Computed values

Compound  Space group  Functional  Calculated onset energy in excess of the band gap Eg [eV]  Direct absorption edge (α = 10 μm⁻¹) [eV]  Direct absorption coefficient at 589 nm [per μm]  η_max of an ideal 0.5 μm thick solar cell (direct transitions only) [%]
CeMn2Ge4O12  P4/nbm, #125  r2SCAN+U shifted to the HSE06 gap  0.00  1.80  0.68  15.8
BaCaCdSb2  Cmc21  r2SCAN+rVV10 shifted to the HSE06 gap  0.58  2.09  10  16.7